Computed values

Q: What does r²SCAN give for CuCrTiSe4 (Imma)?
A: The net spin moment is 0.0 Bohr magnetons per atom.

Task: estimate the r²SCAN result for LaNb2N4 (Cmcm, No. 63).
Answer: calculated energy band gap 0.0 eV

Q: What does r²SCAN give for Ag2Cd(CO3)2 (R-3, No. 148)?
A: The average Bader charge of Ag is 0.71 e, the average Bader charge of Cd is 1.45 e, the average Bader charge of C is 2.35 e and the average Bader charge of O is -1.26 e.

Task: estimate the r²SCAN result for Ca2PdO4 (Pbam, No. 55).
Answer: 4d-projected electron count per Pd site in the occupied bands 7.9, palladium 4d band centre (filled states only, valence band top at zero) -3.63 eV, 2p-projected electron count per O site in the occupied bands 5.1 and oxygen 2p band centre (filled states only, valence band top at zero) -2.47 eV

Task: estimate the r²SCAN result for SrMg2Ag2 (I4/mmm).
Answer: CIELAB lightness L* 93, color coordinate a* -1, CIELAB b* (+ yellow, − blue) 5 and C* 6

Q: What does r2SCAN+SOC give for YBiO3 (R3c)?
A: The VB spin splitting is 0.00 meV, the magnitude of the conduction-band spin splitting is 310 meV and the spin-splitting parameter α of the conduction band is 1.2 eV Å.

Q: What does r2SCAN+rVV10 give for Cs3PaCl7 (Cm, No. 8)?
A: The average QTAIM atomic volume of Cs is 38.6 Å³, the average QTAIM atomic volume of Pa is 19.3 Å³ and the average QTAIM atomic volume of Cl is 34.3 Å³.

Task: estimate the r2SCAN+rVV10 result for C12H13ClO4 (P-1, No. 2).
Answer: energy spacing of the two uppermost valence bands 0.01 eV